DFT results

bare In<sub>0.5</sub>Ga<sub>0.5</sub>As(110) surface, S atom (bonded to 2 H, and to Ga of the surface) of intact adsorbed H2S, adsorbed at a surface density of 0.69 × 10¹⁴ per cm² / r²SCAN ΔSCF on r²SCAN+rVV10 geometries (remark: not checked against measurements; the alloy is an ordered stand-in) / S 2p3/2 binding energy shift relative to S bonded to 2 H in gas-phase H<sub>2</sub>S: -1.82 eV / S 2p3/2 CLS in the initial-state approximation, relative to S bonded to 2 H in an isolated H<sub>2</sub>S molecule: 1.38 eV / final-state contribution to the S 2p3/2 core-level shift relative to S bonded to 2 H in gas-phase H<sub>2</sub>S: -3.20 eV
Ru(0001)-(2×2) with 0.25 ML of O in hcp sites, S atom (bonded to 4 F, and to 2 Ru of the surface) of intact adsorbed SF4, adsorbed at a surface density of 0.99 × 10¹⁴ per cm² / PBEsol ΔSCF on r²SCAN+rVV10 geometries (remark: not checked against measurements; at best metastable, as a reacted form is lower; a bond of the surface opens) / XPS chemical shift of S 2p3/2 vs. S bonded to 4 F in SF<sub>4</sub>(g) (adsorbate-free surface work function added): -5.19 eV
aminated m-HfO<sub>2</sub>(001) surface with bridging NH<sub>2</sub> and bridging OH coverages of 3.8 and 3.8 nm⁻², respectively, S atom (bonded to 2 H, and to Hf of the surface; donating an H bond to O) of intact adsorbed H2S, adsorbed at a surface density of 0.95 × 10¹⁴ per cm² / HSE06 ΔSCF on r²SCAN+rVV10 geometries (remark: not checked against measurements; the surface is metastable, as it has a lower form) / S 2p3/2 binding energy shift relative to S bonded to 2 H in gas-phase H<sub>2</sub>S: -1.69 eV
clean Co(0001), S atom (bonded to 2 H, and to 2 Co of the surface) of intact adsorbed H2S, adsorbed at a surface density of 1.19 × 10¹⁴ per cm² / PBEsol ΔSCF on r²SCAN+rVV10 geometries (remark: not checked against measurements; at best metastable, as a reacted form is lower) / XPS chemical shift of S 2p3/2 vs. S bonded to 2 H in H<sub>2</sub>S(g) (adsorbate-free surface work function added): -1.13 eV